Calculated properties

formula & case & theory & remark & result \\
\hline
non-crystalline HfO$_2$ with 6.7 surface OH groups per square nanometer & reaction [C6H6N]* + ZrCl4 → Cl* + [C6H6N]ZrCl3 at a full inhibitor layer of aniline (bound by aniline + OH* → C6H6N* + H2O; 4.2 per nm²), surface cell area 1.19 nm² & r2SCAN+rVV10 & one patch of a glass that a learned potential made & reacting Zr-N distance at the transition state 3.16 Å; reacting Cl-Hf distance at the transition state 2.78 Å; reacting Zr-Cl distance at the transition state 2.50 Å; reacting N-Hf distance at the transition state 2.31 Å \\
bare TiN(100) slab & reaction ZrCp(NMe2)3 → Zr(C5H5)(NMe2)2* + NMe2* (ZrCp(NMe2)3 = (cyclopentadienyl)tris(dimethylamido)zirconium) at a full inhibitor layer of aniline (bound by aniline → C6H6N* + ½ H2; 4.5 per nm²), less one molecule per cell,, surface cell area 1.78 nm² & r2SCAN+rVV10 & - & reacting Zr-N distance at the transition state 2.97 Å; reacting N-Ti distance at the transition state 2.42 Å \\